{"compound": "In-Ga-Zn oxide (amorphous, 2:1:1 metal atomic ratio)", "system": "nearest metal to an H on metal at an O vacancy holding one H (charge +1)", "method": "r2SCAN ΔSCF", "remark": "not checked against measurements; a learned potential made the glass; some sites include a lasting rearrangement of the glass", "1σ scatter in ΔEB(In 3d) over 9 sites where the atom is In [eV]": 0.22, "1σ scatter in ΔEB(Zn 2p) over 7 sites where the atom is Zn [eV]": 0.22}
{"compound": "In-Ga-Zn oxide (amorphous, 3:1:2 metal atomic ratio)", "system": "nearest metal to an H on metal at an O vacancy holding two H (charge +2)", "method": "LAK ΔSCF on r2SCAN geometries", "remark": "not checked against measurements; a learned potential made the glass; some sites include a lasting rearrangement of the glass", "1σ scatter in ΔEB(In 3d) over 4 sites where the atom is In [eV]": 0.28}
{"compound": "amorphous indium zinc oxide with an atomic In:Zn ratio of 5:1", "system": "nearest metal to an H on metal at an O vacancy holding two H (charge +2)", "method": "HSE06 ΔSCF on r2SCAN geometries", "remark": "not checked against measurements; a learned potential made the glass; some sites include a lasting rearrangement of the glass", "1σ scatter in ΔEB(In 3d) over 4 sites where the atom is In [eV]": 0.22}
{"compound": "amorphous indium gallium oxide with an atomic In:Ga ratio of 1:1", "system": "nearest metal to an H on metal at an O vacancy holding one H (charge -1; with two electrons trapped on metals)", "method": "LAK ΔSCF on r2SCAN geometries", "remark": "not checked against measurements; a learned potential made the glass; most sites may ionize in a larger cell; some sites aren't minima in HSE06; most sites are probably less stable than at charge +1", "1σ scatter in ΔEB(In 3d) over 12 sites where the atom is In [eV]": 0.24}
{"compound": "amorphous In-Zn oxide (In:Zn = 2:1)", "system": "metal with a share of the trapped electrons at an O vacancy holding one H (charge -1; with two electrons trapped on metals)", "method": "HSE06 ΔSCF on r2SCAN geometries", "remark": "not checked against measurements; a learned potential made the glass; most sites may ionize in a larger cell; some sites aren't minima in HSE06; some sites include a lasting rearrangement of the glass; most sites are probably less stable than at charge +1", "1σ scatter in ΔEB(In 3d) over 32 sites where the atom is In [eV]": 0.21, "1σ scatter in ΔEB(Zn 2p) over 5 sites where the atom is Zn [eV]": 0.29}